| compound | system | method | remark | result |
|---|---|---|---|---|
| t-Hf0.5Zr0.5O2 (112) slab in vacuum (P42/nmc, 8 cation layers) | indexed on a 3.6 × 3.6 × 5.2 Å cell, Hf and Zr in alternate planes, at +3% biaxial strain, bare | r2SCAN+rVV10 | not checked against measurements; it may have no barrier to the lower form; only metastable | cation layer 1–2 spacing (surface layer = 1, avg. of both sides) 1.599 Å; cation layer 2–3 spacing (surface layer = 1, avg. of both sides) 1.798 Å; cation layer 3–4 spacing (surface layer = 1, avg. of both sides) 1.708 Å; cation layer 4–5 spacing (surface layer = 1, avg. of both sides) 1.808 Å |
| freestanding (111)-oriented monoclinic ZrO2 (P21/c) thin film with a thickness of 5 cation layers | with 1 × (O replaced by 2 Cl) on each face per 49 Å² cell | r2SCAN+rVV10 | not checked against measurements | cation sublattice layer spacing L1–L2 (L1 at the face with the higher vacuum level E_vac) 2.841 Å; cation sublattice layer spacing L2–L3 (L1 at the face with the higher vacuum level E_vac) 2.849 Å; cation sublattice layer spacing L3–L4 (L1 at the face with the higher vacuum level E_vac) 2.840 Å; cation sublattice layer spacing L4–L5 (L1 at the face with the higher vacuum level E_vac) 2.837 Å |
| polar o-phase (Pca21) HfO2 (111) film with 5 layers of metal ions and vacuum on both sides | polar axis c, with 3 H2O taken up on each face per 45 Å² cell | r2SCAN+rVV10 | not checked against measurements | cation interlayer distance d_1,2, counted from the positive polar face 2.978 Å; cation interlayer distance d_2,3, counted from the positive polar face 2.964 Å; cation interlayer distance d_3,4, counted from the positive polar face 2.959 Å; cation interlayer distance d_4,5, counted from the positive polar face 2.951 Å |
| anatase TiO2 (110) (bulk I41/amd, free-standing slab, 12 cation layers) | with 1 H2O taken up on each face per 25 Å² cell | r2SCAN+rVV10 | not checked against measurements | cation layer 1–2 spacing (surface layer = 1, avg. of both sides) 1.197 Å; cation layer 2–3 spacing (surface layer = 1, avg. of both sides) 1.404 Å; cation layer 3–4 spacing (surface layer = 1, avg. of both sides) 1.284 Å; cation layer 4–5 spacing (surface layer = 1, avg. of both sides) 1.373 Å; cation layer 5–6 spacing (surface layer = 1, avg. of both sides) 1.300 Å; cation layer 6–7 spacing (surface layer = 1, avg. of both sides) 1.367 Å |